Simulation summary

monoclinic HfO2 in P2_1/c, monoclinic, v_Hf–W_Hf center, charge -3, spin 1/2, about C1 symmetry, nucleus: Hf with 7 O at 2.06 to 2.25 Å, 3.48 Å from the atom with the most spin by r2SCAN on HSE06 geometries (remark: hardly checked against measurements for such a metal; the isotropic part lacks core polarization) -> Hf-177 isotropic HFCC 9.56 MHz, ¹⁷⁷Hf dipolar HFC A_dip (A∥ = A_iso + 2A_dip) -0.20 MHz
HfZrO4 in Pc, Sc on Hf's site next to interstitial H, polar orthorhombic phase, Hf and Zr in alternate (001) planes, charge -1, spin 1/2, about C1 symmetry, nucleus: Hf with 7 O at 2.04 to 2.28 Å and 1 H at 2.42 Å, 3.36 Å from the atom with the most spin by DD-PBE0 on HSE06 geometries (remark: hardly checked against measurements for such a metal; this charge is never the stable one; the isotropic part lacks core polarization) -> Hf-177 isotropic HFCC -9.80 MHz, ¹⁷⁷Hf dipolar HFC A_dip (A∥ = A_iso + 2A_dip) 1.39 MHz